Computed values

We ran DFT (r2SCAN) on the F-N pair (F(O)–N(O)) in baddeleyite-type hafnium dioxide (0 charge state, on two oxygen sites, the first with 3 hafnium neighbors at 2.04–2.14 Å, the second with 4 at 2.14–2.25 Å) (remark: such values missed their lab check) and found that its initial-state O 1s binding-energy shift from the perfect crystal (one atom 2.6 Å from the defect's centre) is -0.05 eV, its initial-state O 1s binding-energy shift from the perfect crystal (one atom 2.7 Å from the defect's centre) is -0.01 eV, its initial-state O 1s binding-energy shift from the perfect crystal (one atom 2.8 Å from the defect's centre) is -0.05 eV, its initial-state O 1s binding-energy shift from the perfect crystal (one atom 2.9 Å from the defect's centre) is -0.03 eV, its initial-state O 1s binding-energy shift from the perfect crystal (mean over 3 atoms 3.1 Å from the defect's centre) is -0.01 eV and its initial-state O 1s binding-energy shift from the perfect crystal (one atom 3.3 Å from the defect's centre) is 0.04 eV. When Sb incorporated on the Si sublattice (Sb(Si)) in α-quartz silicon dioxide [P3_221, no. 154] (charge state -1) is calculated with DFT (r2SCAN) (remark: such values missed their lab check), the initial-state O 1s binding-energy shift from the perfect crystal (mean over 2 atoms 3.6 Å from the defect's centre, the higher in value of 2 sorts there) is -0.55 eV and the initial-state O 1s binding-energy shift from the perfect crystal (one atom 3.9 Å from the defect's centre) is -0.83 eV. When the Hf-vacancy pair (Hf(In)–Va(In)) in bixbyite indium sesquioxide (charge state -2, on the In site with 6 O neighbors at 2.18 Å and the In site with 6 O neighbors at 2.13–2.23 Å) is calculated with DFT (r2SCAN) (remark: such values missed their lab check), the initial-state O 1s binding-energy shift from the perfect crystal (one atom 1.5 Å from the defect's centre) is -1.14 eV, the initial-state O 1s binding-energy shift from the perfect crystal (one atom 1.6 Å from the defect's centre) is -1.25 eV, the initial-state O 1s binding-energy shift from the perfect crystal (one atom 2.8 Å from the defect's centre, the lower in value of 2 sorts there) is -1.50 eV, the initial-state O 1s binding-energy shift from the perfect crystal (one atom 2.8 Å from the defect's centre, the higher in value of 2 sorts there) is -0.66 eV, the initial-state O 1s binding-energy shift from the perfect crystal (one atom 2.9 Å from the defect's centre) is -0.70 eV and the initial-state O 1s binding-energy shift from the perfect crystal (one atom 3.1 Å from the defect's centre) is -1.52 eV. We ran DFT (r2SCAN) on the C-C pair (C(Al)–C(O)) in alpha-aluminium oxide (charge state -3) (remark: such values missed their lab check) and found that its initial-state O 1s binding-energy shift from the perfect crystal (one atom 2.3 Å from the defect's centre) is -2.41 eV, its initial-state O 1s binding-energy shift from the perfect crystal (one atom 2.4 Å from the defect's centre) is -2.33 eV, its initial-state O 1s binding-energy shift from the perfect crystal (mean over 2 atoms 2.6 Å from the defect's centre) is -2.31 eV, its initial-state O 1s binding-energy shift from the perfect crystal (mean over 2 atoms 2.9 Å from the defect's centre) is -1.17 eV, its initial-state O 1s binding-energy shift from the perfect crystal (one atom 3.2 Å from the defect's centre) is -2.23 eV and its initial-state O 1s binding-energy shift from the perfect crystal (one atom 3.4 Å from the defect's centre) is -1.02 eV. We ran DFT (r2SCAN) on the Si-H pair (Si(Hf)–H(i)) in ordered Hf0.5Zr0.5O2 [Pc, no. 7] (defect with net charge -1 in the polar orthorhombic polymorph, (001) planes occupied alternately by hafnium and zirconium) (remark: such values missed their lab check) and found that its initial-state O 1s binding-energy shift from the perfect crystal (one atom 2.0 Å from the defect's centre, the lower in value of 2 sorts there) is 0.41 eV, its initial-state O 1s binding-energy shift from the perfect crystal (one atom 2.0 Å from the defect's centre, the higher in value of 2 sorts there) is 0.56 eV, its initial-state O 1s binding-energy shift from the perfect crystal (one atom 2.1 Å from the defect's centre) is 0.51 eV, its initial-state O 1s binding-energy shift from the perfect crystal (one atom 2.4 Å from the defect's centre) is -0.77 eV, its initial-state O 1s binding-energy shift from the perfect crystal (one atom 2.5 Å from the defect's centre, the lower in value of 2 sorts there) is -0.80 eV and its initial-state O 1s binding-energy shift from the perfect crystal (one atom 2.5 Å from the defect's centre, the higher in value of 2 sorts there) is -0.58 eV. We ran DFT (r2SCAN) on the Mg-vacancy pair (Mg(Zn)–Va(Ga)) in IGZO [P2/m, no. 10] (-3 charge state, Ga and Zn arranged in ordered rows) (remark: such values missed their lab check) and found that its initial-state O 1s binding-energy shift from the perfect crystal (one atom 1.4 Å from the defect's centre) is -2.37 eV, its initial-state O 1s binding-energy shift from the perfect crystal (one atom 1.8 Å from the defect's centre) is -1.82 eV, its initial-state O 1s binding-energy shift from the perfect crystal (one atom 2.8 Å from the defect's centre, the lower in value of 2 sorts there) is -2.10 eV, its initial-state O 1s binding-energy shift from the perfect crystal (one atom 2.8 Å from the defect's centre, the higher in value of 2 sorts there) is -1.58 eV, its initial-state O 1s binding-energy shift from the perfect crystal (one atom 2.9 Å from the defect's centre, the lower in value of 2 sorts there) is -2.12 eV and its initial-state O 1s binding-energy shift from the perfect crystal (one atom 2.9 Å from the defect's centre, the higher in value of 2 sorts there) is -1.30 eV.